First-principles data

Q: What does HSE give for a neutral aluminum monovacancy (site 5 of 5) in In3Al5N7P (P3m1, No. 156) (48-site supercell)?
A: The electronic density of states near the Fermi level (within about 0.4 eV) is 0.072 states/eV per atom.

Q: What does HSE give for a neutral strontium monovacancy (next to 1 Au, 8 Sn and 5 Sr) in Sr5Au2Sn5 (C2/m, No. 12) (36-site supercell)?
A: The electronic density of states near the Fermi level (within about 0.4 eV) is 0.467 states/eV per atom.

Task: estimate the BLYP result for chromium incorporated on the vanadium sublattice in L12 VCo3 (on 1 of 8 sublattice sites).
Answer: electronic density of states near the Fermi level (within about 0.4 eV) 1.003 states/eV per atom

Task: estimate the r²SCAN result for PtCuAl6 (Pmmm, No. 47) (remark: doubtful).
Answer: electronic density of states near the Fermi level (within about 0.4 eV) 0.345 states/eV per atom

Q: What does r²SCAN give for Y2RuCo (P4/mmm, No. 123) (remark: doubtful: the cells may be in different spin or electronic states, so their differences needn't come from the stated change)?
A: The electronic density of states near the Fermi level (within about 0.4 eV) is 0.615 states/eV per atom.

Task: estimate the r2SCAN+rVV10 result for a neutral interstitial hydrogen atom in MgMnAu14 (P4/mmm, No. 123) (32-site supercell).
Answer: electronic density of states near the Fermi level (within about 0.4 eV) 0.292 states/eV per atom, spin polarisation near the Fermi level -8.34 %, total spin moment ms of the cell 9.2 μB and largest atomic spin magnetic moment 4.450 μB

Task: estimate the HSE result for tungsten incorporated on the tantalum sublattice (site 4 of 5) in Ta5NbC3 (P3m1, No. 156) (on 1 of 20 sublattice sites).
Answer: electronic density of states near the Fermi level (within about 0.4 eV) 0.230 states/eV per atom

Q: What does GGA-PBEsol give for platinum incorporated on the copper sublattice in ScAgCuIn (F-43m, No. 216) (on 1 of 8 sublattice sites)?
A: The electronic density of states near the Fermi level (within about 0.4 eV) is 0.407 states/eV per atom.